Formula & Space group & Theory & Remark & Highest optical phonon frequency at Γ [cm⁻¹] \\
\hline
V6WFe & Amm2 & SevenNet-l3i5 (machine-learned potential) & without LO-TO splitting & 285 \\